DFT results

tetragonal NiPd₂Pt in No. 123 was studied in r²SCAN, where its absolute value of the nuclear quadrupole coupling constant of palladium equals 20.9 MHz and its highest nuclear quadrupole resonance frequency of palladium equals 6.04 MHz.
tetragonal FrCuCoS₂ in No. 119 was studied in r²SCAN, where its absolute value of the nuclear quadrupole coupling constant of sulfur equals 3.71 MHz and its highest nuclear quadrupole resonance frequency of sulfur equals 2.09 MHz.
Within r2SCAN+U, hexagonal Na₃LaMn₃O₃(AsO₄)₃ in No. 176 is found to have an absolute value of the nuclear quadrupole coupling constant of lanthanum of 64.5 MHz, a highest nuclear quadrupole resonance frequency of lanthanum of 13.8 MHz, a principal EFG component Vzz at the Mn site of -1.75 ×10²¹ V/m², an EFG asymmetry parameter η at the Mn site of 0.46, an absolute value of the nuclear quadrupole coupling constant of manganese of 13.9 MHz and a highest nuclear quadrupole resonance frequency of manganese of 4.02 MHz.
orthorhombic CaCuPuSe₃ in No. 63 was studied in r²SCAN, where its absolute value of the nuclear quadrupole coupling constant of copper equals 5.57 MHz and its highest nuclear quadrupole resonance frequency of copper equals 3.08 MHz.
Within r²SCAN, tetragonal Hf₂ZrAl₂ in No. 127 is found to have an absolute value of the nuclear quadrupole coupling constant of zirconium of 13.0 MHz, a highest nuclear quadrupole resonance frequency of zirconium of 3.89 MHz, a principal EFG component Vzz at the Al site of 2.15 ×10²¹ V/m², an EFG asymmetry parameter η at the Al site of 0.10, an absolute value of the nuclear quadrupole coupling constant of aluminum of 7.62 MHz and a highest nuclear quadrupole resonance frequency of aluminum of 2.28 MHz.
TiGaAl in Cmcm was studied in r²SCAN, where its absolute value of the nuclear quadrupole coupling constant of gallium equals 31.0 MHz, its highest nuclear quadrupole resonance frequency of gallium equals 17.5 MHz, its principal EFG component Vzz at the Al site equals -0.05 ×10²¹ V/m², its EFG asymmetry parameter η at the Al site equals 0.72, its absolute value of the nuclear quadrupole coupling constant of aluminum equals 0.191 MHz and its highest nuclear quadrupole resonance frequency of aluminum equals 0.053 MHz.
Within r²SCAN, tetragonal Sr₂MnNi₃As₄ in No. 115 is found to have an absolute value of the nuclear quadrupole coupling constant of manganese of 10.1 MHz and a highest nuclear quadrupole resonance frequency of manganese of 3.03 MHz.
orthorhombic SrNiPdIn₅ in No. 44 was studied in r²SCAN, where its absolute value of the nuclear quadrupole coupling constant of nickel equals 2.51 MHz, its highest nuclear quadrupole resonance frequency of nickel equals 1.38 MHz, its principal EFG component Vzz at the Pd site equals 1.33 ×10²¹ V/m², its EFG asymmetry parameter η at the Pd site equals 0.96, its absolute value of the nuclear quadrupole coupling constant of palladium equals 21.2 MHz and its highest nuclear quadrupole resonance frequency of palladium equals 5.64 MHz.
MgIn4Bi in Cmcm was studied in r²SCAN, where its absolute value of the nuclear quadrupole coupling constant of bismuth equals 162 MHz and its highest nuclear quadrupole resonance frequency of bismuth equals 26.0 MHz.
rhombohedral ZnAl in No. 166 was studied in r²SCAN, where its absolute value of the nuclear quadrupole coupling constant of aluminum equals 0.951 MHz and its highest nuclear quadrupole resonance frequency of aluminum equals 0.285 MHz.
orthorhombic SrAu₂Ga in No. 62 was studied in r²SCAN, where its absolute value of the nuclear quadrupole coupling constant of gallium equals 24.2 MHz and its highest nuclear quadrupole resonance frequency of gallium equals 12.1 MHz.
Within r²SCAN, NiPt5Zn2 in Pbam is found to have an absolute value of the nuclear quadrupole coupling constant of zinc of 3.13 MHz and a highest nuclear quadrupole resonance frequency of zinc of 0.883 MHz.
HfTiRu2 in P4/mmm was studied in r²SCAN, where its absolute value of the nuclear quadrupole coupling constant of titanium equals 2.64 MHz, its highest nuclear quadrupole resonance frequency of titanium equals 0.566 MHz, its principal EFG component Vzz at the Ru site equals 0.13 ×10²¹ V/m², its EFG asymmetry parameter η at the Ru site equals 0.00, its absolute value of the nuclear quadrupole coupling constant of ruthenium equals 1.43 MHz and its highest nuclear quadrupole resonance frequency of ruthenium equals 0.430 MHz.
tetragonal Nb₆VPd in No. 139 was studied in r²SCAN, where its absolute value of the nuclear quadrupole coupling constant of palladium equals 23.7 MHz and its highest nuclear quadrupole resonance frequency of palladium equals 7.11 MHz.
monoclinic C₁₃H₁₄Cl₂N₂Zn in No. 11 was studied in r2SCAN+rVV10, where its absolute value of the nuclear quadrupole coupling constant of zinc equals 10.5 MHz and its highest nuclear quadrupole resonance frequency of zinc equals 3.09 MHz.
rhombohedral Sc₄IrZn₂Ga in No. 166 was studied in r²SCAN, where its absolute value of the nuclear quadrupole coupling constant of gallium equals 8.04 MHz and its highest nuclear quadrupole resonance frequency of gallium equals 4.02 MHz.
Within r2SCAN+rVV10, orthorhombic BaCuSb₂ in No. 63 is found to have an absolute value of the nuclear quadrupole coupling constant of copper of 5.47 MHz and a highest nuclear quadrupole resonance frequency of copper of 2.83 MHz.
monoclinic Ba₃InAl₂O₈ in No. 12 was studied in r²SCAN, where its absolute value of the nuclear quadrupole coupling constant of aluminum equals 2.57 MHz and its highest nuclear quadrupole resonance frequency of aluminum equals 0.767 MHz.
Within r²SCAN, trigonal KNiIO₆ in No. 149 is found to have an absolute value of the nuclear quadrupole coupling constant of nickel of 5.89 MHz, a highest nuclear quadrupole resonance frequency of nickel of 2.95 MHz, a principal EFG component Vzz at the I site of 3.79 ×10²¹ V/m², an EFG asymmetry parameter η at the I site of 0.00, an absolute value of the nuclear quadrupole coupling constant of iodine of 63.1 MHz and a highest nuclear quadrupole resonance frequency of iodine of 18.9 MHz.
tetragonal GeS₂ in No. 122 was studied in r²SCAN, where its absolute value of the nuclear quadrupole coupling constant of sulfur equals 30.3 MHz and its highest nuclear quadrupole resonance frequency of sulfur equals 16.2 MHz.
tetragonal CaMgSi in No. 129 was studied in r²SCAN, where its absolute value of the nuclear quadrupole coupling constant of magnesium equals 0.777 MHz, its highest nuclear quadrupole resonance frequency of magnesium equals 0.233 MHz, its principal EFG component Vzz at the Si site equals 1.21 ×10²¹ V/m² and its EFG asymmetry parameter η at the Si site equals 0.00.
monoclinic ScNbS₄ in No. 12 was studied in r2SCAN+rVV10, where its absolute value of the nuclear quadrupole coupling constant of niobium equals 53.7 MHz and its highest nuclear quadrupole resonance frequency of niobium equals 8.72 MHz.
Within r²SCAN, monoclinic TiMnPd₄ in No. 12 is found to have an absolute value of the nuclear quadrupole coupling constant of manganese of 14.8 MHz and a highest nuclear quadrupole resonance frequency of manganese of 4.32 MHz.
Within r²SCAN, monoclinic Sc₂CuGe in No. 11 is found to have an absolute value of the nuclear quadrupole coupling constant of germanium of 11.7 MHz and a highest nuclear quadrupole resonance frequency of germanium of 1.94 MHz.
orthorhombic LiInTe₂ in No. 33 was studied in r2SCAN+rVV10, where its absolute value of the nuclear quadrupole coupling constant of indium equals 13.1 MHz and its highest nuclear quadrupole resonance frequency of indium equals 2.16 MHz.
BaMn2PN in Cmcm was studied in r²SCAN, where its absolute value of the nuclear quadrupole coupling constant of nitrogen equals 0.063 MHz and its highest nuclear quadrupole resonance frequency of nitrogen equals 0.049 MHz.
orthorhombic BaIn₄Ga₂ in No. 65 was studied in r²SCAN, where its absolute value of the nuclear quadrupole coupling constant of gallium equals 4.20 MHz and its highest nuclear quadrupole resonance frequency of gallium equals 2.31 MHz.
Within r2SCAN+rVV10, monoclinic NaGeVSe₃ in No. 11 is found to have an absolute value of the nuclear quadrupole coupling constant of germanium of 40.6 MHz, a highest nuclear quadrupole resonance frequency of germanium of 6.77 MHz, a principal EFG component Vzz at the V site of 3.01 ×10²¹ V/m², an EFG asymmetry parameter η at the V site of 0.35, an absolute value of the nuclear quadrupole coupling constant of vanadium of 3.78 MHz and a highest nuclear quadrupole resonance frequency of vanadium of 0.800 MHz.
trigonal MgNi₂F₆ in No. 162 was studied in r2SCAN+U, where its absolute value of the nuclear quadrupole coupling constant of nickel equals 0.694 MHz, its highest nuclear quadrupole resonance frequency of nickel equals 0.347 MHz, its principal EFG component Vzz at the F site equals -8.25 ×10²¹ V/m² and its EFG asymmetry parameter η at the F site equals 0.34.
Within r2SCAN+rVV10, CsTlTiI6 in P312 is found to have an absolute value of the nuclear quadrupole coupling constant of iodine of 478 MHz and a highest nuclear quadrupole resonance frequency of iodine of 139 MHz.
Within r²SCAN, monoclinic BaNiP in No. 14 is found to have an absolute value of the nuclear quadrupole coupling constant of nickel of 13.6 MHz, a highest nuclear quadrupole resonance frequency of nickel of 6.87 MHz, a principal EFG component Vzz at the P site of 2.46 ×10²¹ V/m² and an EFG asymmetry parameter η at the P site of 0.64.
Within r2SCAN+U+rVV10, NH4Ti(C2O4)2·2H2O in P6422 is found to have an absolute value of the nuclear quadrupole coupling constant of titanium of 45.7 MHz and a highest nuclear quadrupole resonance frequency of titanium of 9.32 MHz.